{"compound": "tetragonal Ta5Se2", "space_group": "No. 139", "method": "LDA", "N(E) within ~0.2 eV of EF [states/eV per atom]": 0.634}
{"compound": "tetragonal U2MoWN8", "space_group": "No. 139", "method": "OFR2", "N(E) within ~0.4 eV of EF [states/eV per atom]": 0.507}
{"compound": "tetragonal Cs2MoOF5(100) surface", "space_group": "No. 107", "system": "t_film = 9.7 Å", "method": "HSEsol", "theoretical Eg [eV]": 2.99}
{"compound": "triclinic Cu4NiSi2S7", "space_group": "No. 1", "system": "substitutional Ga on the Si site (Ga_Si), on 1 of 4 sublattice sites", "method": "HSE06", "remark": "doubtful: it includes the strain energy of another functional's geometry", "energy of substitution [eV]": 0.53}